GaPd₃Pt₁₂ [P4/mmm, tetragonal], neutral V_Pt center (site 2 of 5), supercell size: 32 atoms | r2SCAN | average outward breathing displacement of the defect's nearest neighbours -0.057 Å | maximum change in position of a host atom 0.093 Å
Mo₁₃W₂ [P1̄, triclinic], neutral V_Mo center (site 5 of 7), supercell size: 30 atoms | r2SCAN | average outward breathing displacement of the defect's nearest neighbours -0.011 Å | maximum change in position of a host atom 0.038 Å
ScY₃La₁₂ [P4/mmm, tetragonal], neutral V_La center (site 3 of 5), supercell size: 32 atoms | r2SCAN | average outward breathing displacement of the defect's nearest neighbours 0.023 Å | maximum change in position of a host atom 0.262 Å
In4P3As [I212121], neutral As vacancy, 32-atom cell | r2SCAN | average outward breathing displacement of the defect's nearest neighbours -0.267 Å | maximum change in position of a host atom 0.380 Å
AuAgRb₂H₆ [I4/mmm, tetragonal], neutral V_Rb center, supercell size: 40 atoms | r2SCAN | average outward breathing displacement of the defect's nearest neighbours 0.090 Å | maximum change in position of a host atom 0.143 Å
CuZr₄P [P4/mcc, tetragonal], neutral Zr_Cu center, supercell size: 24 atoms | r2SCAN | average outward breathing displacement of the defect's nearest neighbours 0.082 Å | maximum change in position of a host atom 0.094 Å
ordered Sn₀.₁₂₅Ge₀.₂₅Si₀.₆₂₅ [P4̄2m, tetragonal], neutral Ge_Si center (next to 4 Si), supercell size: 32 atoms | r2SCAN | average outward breathing displacement of the defect's nearest neighbours 0.039 Å | maximum change in position of a host atom 0.039 Å
Sn₃Pd₄Sr₂As [P4̄m2, tetragonal], neutral V_Sn center (4-fold site), supercell size: 30 atoms | r2SCAN | average outward breathing displacement of the defect's nearest neighbours -0.110 Å | maximum change in position of a host atom 0.172 Å